First-principles data

formula & case & method & remark & result \\
\hline
monoclinic P21/c HfO$_{2}$ co-doped with Si (6.25%) and Sn (6.25%) on the cation sublattice & no applied stress, one SQS realization with cell contents Hf$_{28}$Si$_{2}$Sn$_{2}$O$_{64}$ & HSE06 & not checked against measurements & theoretical band-gap energy (counting any defect levels) 5.52 eV \\
tetragonal (P42/nmc) Hf0.5Zr0.5O2 with Ba on 3.12% of the cation sites and Ta on 6.25% of the cation sites & stress-free, one quasi-random Zr15Hf14Ta2BaO64 cell & r2SCAN & not checked against measurements; the tetragonal cell is distorted, and is tetragonal only on average & theoretical band-gap energy (counting any defect levels) 4.32 eV \\
a parallel bilayer of CdI2-type CaCl2 in AbC BcA stacking & sites lettered from the bottom, anions in capitals & HSE06 on r2SCAN+rVV10 geometries & not checked against measurements & theoretical band-gap energy 7.08 eV \\
non-polar orthorhombic (Pbcn) HfO2 with La on 6.25% of the cation sites and V on 6.25% of the cation sites & stress-free, one quasi-random Hf28La2V2O64 cell & HSE06 on r2SCAN+rVV10 geometries & not checked against measurements & theoretical band-gap energy (counting any defect levels) 3.66 eV \\
polar orthorhombic HfO$_{2}$ (No. 29) with 3.12% of the anions replaced by N and 1.56% of the O sites vacant to balance charge & Hf$_{32}$O$_{61}$N$_{2}$ supercell of a (111) film at -2% biaxial strain, uniform switching path through Pbcm with oxygen crossing the cation planes & HSE06 on r2SCAN+rVV10 geometries & - & theoretical band-gap energy (at the transition state) 4.20 eV \\
O-deficient orthorhombic Pca2_1 ZrO$_{2}$ with uncompensated vacancies on 1.56% of the O sites & (001) film, 0% biaxial, Zr$_{32}$O$_{63}$ cell, uniform reversal (polar and spacer layers interchange) & HSE06 on r2SCAN+rVV10 geometries & - & theoretical band-gap energy (at the transition state) 2.27 eV \\
P21/c monoclinic phase of Hf$_{0.5}$Zr$_{0.5}$O$_{2}$ with Mg dopants at 6.25% of cation sites and charge-neutralizing O vacancies at 3.12% of sites & epitaxial constraint: polar phase (111), biaxial strain -2%, orientation of lowest energy for this phase, 1 SQS, Hf$_{15}$Zr$_{15}$Mg$_{2}$O$_{62}$ & r2SCAN+rVV10 & not checked against measurements; the monoclinic phase is strongly distorted & theoretical band-gap energy (counting any defect levels) 4.33 eV \\
polar orthorhombic (Pca21) ZrO2 with Y on 6.25% of the cation sites and W on 3.12% of the cation sites & stress-free, one quasi-random Zr29Y2WO64 cell, uniform polarization reversal with oxygen crossing the cation planes, through Pbcm & HSE06 on r2SCAN+rVV10 geometries & - & theoretical band-gap energy (at the transition state) 3.96 eV \\
Ca/Zr co-substituted GaN in the layered hexagonal phase, kept flat, with cation-site fractions of 16.7% and 16.7%, respectively & epitaxial constraint: wurtzite-phase (0001), biaxial strain -2%, single quasirandom configuration, Ga$_{32}$Ca$_{8}$Zr$_{8}$N$_{48}$ & PBEsol & the same calculation in HSE06 missed its lab check & theoretical band-gap energy (counting any defect levels) 1.49 eV \\
hexagonal Al$_{0.67}$Sc$_{0.33}$N (layered, basal planes fixed flat) with site occupancies of 4.17% Si (cation) and 4.17% C (anion) & no applied stress, one SQS realization with cell contents Al$_{30}$Sc$_{16}$Si$_{2}$C$_{2}$N$_{46}$ & LDA & the same calculation in HSE06 missed its lab check & theoretical band-gap energy (counting any defect levels) 0.81 eV \\
polar orthorhombic HfO$_{2}$ (space group Pca2_1) with 3.12% of the cations replaced by Y and 1.56% of the anions replaced by H & zero stress, one Hf$_{31}$YO$_{63}$H SQS supercell, coherent switching path through the t-phase & HSE06 on r2SCAN+rVV10 geometries & - & theoretical band-gap energy (at the transition state) 6.16 eV \\
Mg,W-codoped polar orthorhombic Hf$_{0.5}$Zr$_{0.5}$O$_{2}$ (Pca2₁) with 6.25% Mg and 6.25% W on the cation sites & no applied stress, one SQS realization with cell contents Hf$_{14}$Zr$_{14}$Mg$_{2}$W$_{2}$O$_{64}$ & HSE06 & not checked against measurements & theoretical band-gap energy (counting any defect levels) 4.14 eV \\